First-principles data

[r²SCAN] Hf2O (Pnnm): E_f = -1.9 eV per atom
[r²SCAN] Y3Ca (P-6m2): E_f = 0.0 eV per atom
[r²SCAN+rVV10] InSb2Se3 (P-3m1): E_f = -0.4 eV per atom
[r²SCAN+rVV10] MnBi7Sb24Se48 (Cm): E_f = -0.3 eV per atom
[r²SCAN+rVV10] RuHg12Mg3Se16 (Cm): E_f = -0.4 eV per atom
[r²SCAN+rVV10] SnTe3 (P21/m): E_f = -0.1 eV per atom
[r²SCAN+U] MgV4O10 (P-1): E_f = -2.5 eV per atom
[r²SCAN+rVV10] PbZrO3 (R-3): E_f = -2.7 eV per atom
[r²SCANh] HfCd8Sn4Ge3P16 (I-4): E_f = -0.2 eV per atom
[r²SCAN] SnMn3C (Pm-3m): E_f = -0.1 eV per atom
[r²SCAN] ZnSr2Ge2O7 melilite: E_f = -2.4 eV per atom
[r²SCAN+U] W7MnSi16O48 (C2): E_f = -2.7 eV per atom